formula	space group	case	functional	remark	result	experimental value
YScV$_{2}$O$_{8}$	I$\bar{4}$m2	-	r²SCAN	-	maximum squared thickness-shear coupling factor 0.4 %; largest thin-film piezoelectric coefficient e$_{31}$,f 0.44 C/m²; maximum energy harvesting figure of merit 0.9 GPa	-
PbZrO$_{3}$	Imma	electron carriers	HSE06 + spin-orbit coupling	-	thermopower S with 1e+18 carriers/cm³ at 300 K -365 μV/K; thermopower S with 1e+19 carriers/cm³ at 300 K -179 μV/K; thermopower S with 1e+20 carriers/cm³ at 300 K -52 μV/K	-
orthorhombic LiCoAsO4 (lithium cobalt arsenate)	Pnma, no. 62	T = 300 K	r²SCAN+U	-	κ$_{lat}$ 2.3 W/(m·K); phonon thermal conductivity of the isotopically pure crystal 2.3 W/(m·K); lattice thermal conductivity at a crystallite size of 100 nm 2.0 W/(m·K); thermal diffusivity of the lattice 0.82 mm²/s; C$_{V}$ 2.84 MJ/(m³ K); anharmonic phonon line width in % of frequency (heat-capacity-weighted average) 7.0	-
Cu$_{2}$O$_{3}$	Fdd2	at T = 600 K	r²SCAN	-	lattice contribution to the thermal conductivity parallel to a 16 W/(m·K); lattice thermal conductivity κ$_{l}$ in the b direction 13 W/(m·K); c-axis lattice thermal conductivity 6.9 W/(m·K)	-
POF	P21	-	r²SCAN+rVV10	without LO-TO splitting	ω$_{max}$(Γ) 926 cm⁻¹	-
MgCdSn2P4	I-4	-	r²SCAN	signs depend on the cell's orientation	SHG tensor component d$_{14}$ 76.9 pm/V; SHG tensor component d$_{31}$ 1.15 pm/V	-
Cd4Al6O12S	I-43m	-	r²SCAN	-	frequency ω of the strongest infrared-active mode 819 cm⁻¹; band strength A of the most intense IR absorption 5611 km/mol; total intensity of the IR-active modes 13295 km/mol; highest LO frequency of the IR-active modes 893 cm⁻¹	-
Ge2TeS2	Cc	at 600 K	r²SCAN+rVV10	-	κ$_{lat}$ 0.41 W/(m·K); phonon thermal conductivity of the isotopically pure crystal 0.41 W/(m·K); lattice thermal conductivity at a crystallite size of 100 nm 0.38 W/(m·K); thermal diffusivity of the lattice 0.33 mm²/s; C$_{V}$ 1.25 MJ/(m³ K); anharmonic phonon line width in % of frequency (heat-capacity-weighted average) 7.7	-
ZnCo$_{2}$F$_{6}$	P$\bar{3}$1m	-	r²SCAN+U and HSE06	-	ε(0) 7	-
MnNb$_{3}$S$_{6}$	P6$_{3}$22	-	GGA-PBEsol	-	electron-phonon resistivity at 300 K 88 μΩ-cm	resistivity = 150 μΩ cm (298 K, layered crystal)
AgCoO$_{2}$	P6$_{3}$/mmc	-	r²SCAN+U	-	Fröhlich α (electrons) 0.362; electron-polaron binding energy E$_{b}$ 18 meV; electron-polaron mass m$_{pol}$ 0.72 m_e; average ħω_LO 50 meV	-
Pb2PdBr6	P21/c	holes	HSE06 + spin-orbit coupling	-	thermopower S with 1e+18 carriers/cm³ at 900 K 743 μV/K; thermopower S with 1e+19 carriers/cm³ at 900 K 545 μV/K; thermopower S with 1e+20 carriers/cm³ at 900 K 347 μV/K; thermopower S with 1e+21 carriers/cm³ at 900 K 151 μV/K	-
LiNbO3-type ZnGeO$_{3}$	R3c	-	r²SCAN	-	position of the strongest Raman peak 482 cm⁻¹; percentage contribution of the strongest mode to the total integrated Raman intensity 61; scattering efficiency of the strongest Raman-active phonon 61 ×10⁻⁹ per cm per sr; total Raman scattering efficiency S 99 ×10⁻⁹ per cm per sr; average high-frequency dielectric constant ε$_{∞}$ 4.29	-
SrCa5S6	C2/m	-	r²SCAN	-	root-mean-square displacement of Sr along one axis at 0 K 0.041 Å; root-mean-square displacement of Ca along one axis at 0 K 0.051 Å; root-mean-square displacement of S along one axis at 0 K 0.052 Å	-
Cd(OH)Cl	P6$_{3}$mc	-	r²SCAN+rVV10 and r²SCAN	-	stiffness coefficient c$_{11}$ 99.8 GPa; stiffness coefficient c$_{12}$ 53.1 GPa; stiffness coefficient c$_{13}$ 34.5 GPa; stiffness coefficient c$_{33}$ 52.0 GPa; stiffness coefficient c$_{44}$ 15.0 GPa	-
CdZnO2	P3m1	-	r²SCAN	-	highest LO frequency of the IR-active modes 571 cm⁻¹	-
EuMg$_{2}$Bi$_{2}$	P$\bar{3}$m1	-	PBEsol+U	-	optical dielectric constant 14.4; lattice contribution to the static dielectric constant 6.47; real part of the refractive index 3.80; optical birefringence 0.049; R (below E$_{g}$) 0.340; electronic polarizability α$_{e}$ 30.0 Å³ per formula unit	-
La$_{2}$AgGaS$_{5}$	Cmc2$_{1}$	electron carriers	HSE06 + spin-orbit coupling	-	thermopower S with 1e+18 carriers/cm³ at 900 K -646 μV/K; thermopower S with 1e+19 carriers/cm³ at 900 K -448 μV/K; thermopower S with 1e+20 carriers/cm³ at 900 K -249 μV/K; thermopower S with 1e+21 carriers/cm³ at 900 K -80 μV/K	-
Sr$_{2}$NbO$_{3}$N	Cmcm	holes	HSE06 + spin-orbit coupling	-	thermopower S with 1e+18 carriers/cm³ at 900 K 625 μV/K; thermopower S with 1e+19 carriers/cm³ at 900 K 427 μV/K; thermopower S with 1e+20 carriers/cm³ at 900 K 230 μV/K; thermopower S with 1e+21 carriers/cm³ at 900 K 62 μV/K	-
CoMn$_{2}$O$_{6}$	C2/m	at T = 300 K	r²SCAN+U+rVV10	-	median speed of heat-carrying phonons along the lowest-κ direction 1.6 km s⁻¹; median lifetime of the phonons responsible for heat conduction along the hardest heat-flow direction 41 ps	-
MgMnB$_{2}$O$_{5}$	P$\bar{1}$	-	r²SCAN+U	-	energy above hull (E$_{hull}$) 0.0 meV per atom; volumetric mass density 3.35 g/cm³	-
C$_{6}$H$_{12}$MgO$_{14}$P$_{2}$	P$\bar{1}$	holes	r²SCAN + spin-orbit coupling	The holes are so heavy that they may hop rather than move in bands, which the calculation assumes	thermopower S with 1e+18 carriers/cm³ at 300 K 719 μV/K; thermopower S with 1e+19 carriers/cm³ at 300 K 520 μV/K; thermopower S with 1e+20 carriers/cm³ at 300 K 323 μV/K; thermopower S with 1e+21 carriers/cm³ at 300 K 138 μV/K	-
SrHg2Sn2	C2/m	holes	r²SCAN + spin-orbit coupling	The undoped crystal's own electrons and holes change the coefficient by 10 μV/K or more up to 10²¹ per cm³ at 300 K, up to 10²¹ at 600 K and up to 10²¹ at 900 K, and the second set's often at heavier doping and lower temperature too. Those values, of which some even have their sign reversed, hang on the overlap, and on giving electrons and holes the same relaxation time. r2SCAN can close a real gap	thermopower S with 1e+18 carriers/cm³ at 600 K -8 μV/K; thermopower S with 1e+19 carriers/cm³ at 600 K -8 μV/K; thermopower S with 1e+20 carriers/cm³ at 600 K -9 μV/K; thermopower S with 1e+21 carriers/cm³ at 600 K -8 μV/K	-
LiSbO3	Pnna	electrons	r²SCAN + spin-orbit coupling	-	thermopower S with 1e+18 carriers/cm³ at 600 K -478 μV/K; thermopower S with 1e+19 carriers/cm³ at 600 K -283 μV/K; thermopower S with 1e+20 carriers/cm³ at 600 K -114 μV/K	-